r2SCAN+rVV10 predicts that a gain peak (mostly the wag of CH2 bonded to C and Mo) in the infrared difference spectrum (after less before, reacting groups only, field normal to the surface, 20 cm-1 line width) of the step O-MoCl4* + AlEt3 → O-MoEtCl3* + AlEt2Cl (earlier: MoCl5 binds at O-H and loses Cl as HCl) on alpha-cristobalite SiO2 (101) surface carrying 4.9 × 10¹⁴ single silanols/cm² (1.6 nm² surface cell) (remark: not checked against measurements; the product may have lower forms) has an IR band strength gained per cell, quoted for a single line with the same peak height of 1.3 km/mol.